## Sr4CeHfO8 [P2/m]
DFT (r2SCAN) results
2p-projected electron count per O site in the occupied bands: 5.1
occupied O 2p band center relative to the valence band maximum: -1.36 eV

## SnTl5Ca6 [Cmmm], 119Sn Mössbauer spectrum
DFT (r2SCAN) results
δIS (Sn, rel. to CaSnO3 or SnO2): 2.12 mm/s
ΔEQ(Sn): 0.08 mm/s
Vzz at the Sn nucleus: -0.92 ×10²¹ V/m²
electric field gradient asymmetry η at the tin nucleus: 0.33

## Bi2PbF8 [C2/m]
DFT (r2SCAN) results
Vzz at the Pb nucleus: 13.8 ×10²¹ V/m²
electric field gradient asymmetry η at the lead nucleus: 0.21
Vzz at the Bi nucleus: 9.59 ×10²¹ V/m²
electric field gradient asymmetry η at the bismuth nucleus: 0.45
Bi quadrupolar coupling constant CQ (absolute value): 97.8 MHz
highest ν_NQR(Bi): 16.0 MHz

## CH4BaN6O4 [P-1]
r²SCAN+rVV10 results
average volume per atom: 10.4 Å³/atom

## BaSrPdAg [Amm2]
DFT (r2SCAN) results
modulus of elasticity in shear: 15.6 GPa
Young's modulus E: 40.3 GPa
Poisson's ratio: 0.29
ρ: 5.83 g/cm^3
K: 31.6 GPa
Ranganathan–Ostoja-Starzewski anisotropy index: 0.32

## Cd2SrF6 [P-31m]
r²SCAN shifted to the HSE06 gap results
n(E ⊥ c) at 589 nm: 1.49
index of refraction along c at a wavelength of 589 nm: 1.47

## PtPd2Cr [I-4m2]
DFT (r2SCAN) results
calculated band gap with SOC: 0.00 eV

## Ca2Pt4P3 [I-4m2]
DFT (r2SCAN) results
absorption cross section per unit volume of a small sphere in water from 400 to 700 nm: 18 μm²/μm³
absorption cross section per unit volume of a small sphere in water from 700 to 1350 nm: 5.8 μm²/μm³

## AgZr3C [Cmcm]
DFT (r2SCAN) results
absorption cross section per unit volume of a small sphere in water from 400 to 700 nm: 19 μm²/μm³
absorption cross section per unit volume of a small sphere in water from 700 to 1350 nm: 5.4 μm²/μm³

## Cs2SnI3Cl [Immm]
r²SCAN+rVV10 results
DOS effective mass md* of the conduction band: 0.99 mₑ
NC (300 K): 2.5e+19 cm^-3
energy separation to the next conduction band: 0.40 eV
hole effective mass mp*: 0.16 mₑ
hole density-of-states effective mass: 0.60 mₑ
NV (300 K): 1.2e+19 cm^-3

## LiGdP2S6 [P-1]
DFT (r2SCAN) results
calculated band gap: 2.47 eV

## IrSn3S [C2/c]
DFT (r2SCAN) results
hole effective mass along the b axis: 0.072 mₑ
hole mass mh at 2 degrees from [10−1]: 0.076 mₑ
hole mass mh at 2 degrees from [101]: 0.23 mₑ

## NaAgSnCl4 [Imma]
r²SCAN+rVV10 results
average Bader volume per Na atom: 8.9 Å³
average Bader volume per Ag atom: 24.5 Å³
average Bader volume per Sn atom: 22.2 Å³
average Bader volume per Cl atom: 32.5 Å³

## Mg4Ba [I4/mmm]
DFT (r2SCAN) results
hyperbolic bandwidth: 0.00 eV
avg. Im ε_inter for λ from 800 to 2500 nm: 41

## ThCuBaS4 [P2_1/m]
DFT (r2SCAN) results
average volume per atom: 23.5 Å³/atom

## Ca6P2NS [P2_1/c]
DFT (r2SCAN) results
Vzz at the P nucleus: -1.88 ×10²¹ V/m²
electric field gradient asymmetry η at the phosphorus nucleus: 0.51
Vzz at the N nucleus: -1.46 ×10²¹ V/m²
electric field gradient asymmetry η at the nitrogen nucleus: 0.85
N quadrupolar coupling constant CQ (absolute value): 0.722 MHz
highest ν_NQR(N): 0.695 MHz

## IrFeY2O7 [Imma]
r²SCAN+U results
local magnetic moment on Fe: 3.94 μB
local magnetic moment on Ir: -0.81 μB

## Sc4SbTe3 [I4/mmm]
r²SCAN+rVV10 results
average Bader volume per Sc atom: 12.5 Å³
average Bader volume per Sb atom: 38.5 Å³
average Bader volume per Te atom: 37.7 Å³

## Ga4PbSrO8 [Imm2]
r²SCAN shifted to the HSE06 gap + spin-orbit coupling results
lowest photon energy with direct absorption coefficient α_dir ≥ 1 μm⁻¹: 4.42 eV
calculated offset of the absorption onset above the band gap: 0.02 eV
lowest photon energy with direct absorption coefficient α_dir ≥ 10 μm⁻¹: 4.49 eV
direct absorption coefficient at 589 nm: 0.00 per μm
maximum theoretical PV efficiency for a 0.5-micrometer-thick absorber (direct absorption only): 0.0 %

## AuTi6Sb [Pm-3]
DFT (r2SCAN) results
Bader partial charge averaged over Ti sites: 0.72 e
Bader partial charge averaged over Au sites: -2.55 e
Bader partial charge averaged over Sb sites: -1.79 e

## Rb3Sc3TiSe8 [R-3m]
r²SCAN+rVV10 results
DOS effective mass md* of the conduction band: 2.0 mₑ
NC (300 K): 7.2e+19 cm^-3
energy separation to the next conduction band: 0.02 eV
hole effective mass mp*: 0.53 mₑ
hole density-of-states effective mass: 1.4 mₑ
NV (300 K): 4.3e+19 cm^-3

## GaRh2LaGe [I4mm]
DFT (r2SCAN) results
wavelength of the reflectance dip: 560 nm
reflectance R(λ_dip): 43 %

## Sn2GeBr6 [P-3m1]
r²SCAN+rVV10 results
DOS effective mass md* of the conduction band: 0.77 mₑ
NC (300 K): 1.7e+19 cm^-3
energy separation to the next conduction band: 0.53 eV
hole effective mass mp*: 3.4 mₑ
hole density-of-states effective mass: 5.0 mₑ
NV (300 K): 2.8e+20 cm^-3

## MgSrAsH [P4/nmm]
r²SCAN shifted to the HSE06 gap results
refractive index extrapolated to infinite wavelength: 2.60
high-frequency dielectric constant: 6.76
refractive index at a wavelength of 589 nm: 2.89
Δn(λ → ∞): 0.042
optical birefringence at 589 nm: 0.127
lowest photon energy with direct absorption coefficient α_dir ≥ 1 μm⁻¹: 2.39 eV